DFT results

Be₂PtBr₈ (C2/m, monoclinic) by r2SCAN+rVV10 => theoretical min. direct gap (incl. SOC) 1.63 eV
LiHfCoSn (F4̄3m, cubic) by r2SCAN => theoretical min. direct gap (incl. SOC) 1.82 eV